First-principles data

With DFT-r2SCAN, we obtain for Mg₁₆AgZn₁₂ (space group No. 8) an average Mg Bader charge of 1.43 e, an average Ag Bader charge of -2.01 e and an average Zn Bader charge of -1.73 e.
Calculations on ScMoO4Cl (space group P4/nmm) with DFT-r2SCAN yield a volume per atom of 18 Å³ per atom.
Calculations on ZrCuSi₂ (space group No. 139) with DFT-r2SCAN yield a formation energy per atom of -0.5 eV per atom.
Calculations on Sr₃Ag₆Sb₅ (space group No. 59) with r2SCAN+rVV10 yield an average Sr Bader charge of 1.42 e, an average Ag Bader charge of -0.22 e and an average Sb Bader charge of -0.58 e.
With r2SCAN+rVV10, we obtain for Sr8Au2N (space group C2/m) a ρλ along the worst axis of 71.4 ×10⁻¹⁶ Ω m² and a transport spin polarization of -4 %.
Calculations on FePt₅P (space group No. 123) with DFT-r2SCAN yield an absolute local spin moment on Fe including SOC of 3.66 μB.
With DFT-r2SCAN, we obtain for Sr₂NiPdGa₄ (space group No. 38) a magnitude of the Pd quadrupole coupling constant of 129 MHz and a Pd NQR frequency ν_NQR (highest line) of 38.6 MHz.
Calculations on TiGeVO₆ (space group No. 102) with r2SCAN+U yield a m* of holes parallel to the (001) plane of 13 m₀ and an effective hole mass along the crystallographic c axis of 3.6 m₀.